Simulation summary

HSE06 hybrid DFT predicts that the (100) Be3ZnO4 surface (I-42m) (8.0 Å film) has an electron affinity of 5.65 eV. GGA-PBEsol gives the (100) Ba2InO3Cl surface (P4/nmm) (4.2 Å film) an electron affinity of 2.98 eV. HSEsol predicts that the (110) chalcopyrite-ordered InGaAs2 surface (10.4 Å film) has an electron affinity of 3.93 eV. DFT-LDA predicts that the (001) LiScF4 surface (I41/a) (10.0 Å film) has an electron affinity of 3.37 eV. HSE06 hybrid DFT predicts that the (100) surface of HoCuS2 (Pnma) (6.7 Å film) (remark: not the ground state) has an electron affinity of 3.19 eV. GGA-PBEsol predicts that the (010) Ba2TiS3Se surface (Immm) (12.2 Å film) has an electron affinity of 4.27 eV. GGA-PBEsol gives the (001) surface of PbVO3Cl (Pnma) (7.1 Å film) an electron affinity of 5.15 eV. r2SCAN+D4 gives the (11-20) MgCd2STe2 surface (P3m1) (6.6 Å film) an electron affinity of 3.59 eV. HSE06 hybrid DFT gives the (10-10) CsMgBr3 surface (P63/mmc) (19.6 Å film) an electron affinity of 1.22 eV. r2SCAN+D3(BJ) predicts that an isolated sheet of W2S3Te (P2/m) (2 layers) has an electron affinity of 4.47 eV. r2SCAN+rVV10 predicts that the (100) surface of Pd2SeS3 (P21) (5.8 Å film) has an electron affinity of 4.74 eV. rev-vdW-DF2 gives an isolated sheet of Ge2SSe (Pmc21) (2 layers) (remark: doubtful) an electron affinity of 3.64 eV. HSE12 gives the (11-20) Rb3HCl2 surface (P-3m1) (9.0 Å film) an electron affinity of 0.81 eV. HISS+SOC predicts that the (010) Rb2AuCuTe2 surface (C2/m) (8.1 Å film) has an electron affinity of 2.91 eV. HSE06 hybrid DFT predicts that the (100) surface of BeCu2Br4 (I-42m) (8.4 Å film) has an electron affinity of 2.86 eV. PBEsol+D3 predicts that an isolated sheet of AsSeCl (C2/m) (2 layers) has an electron affinity of 4.58 eV.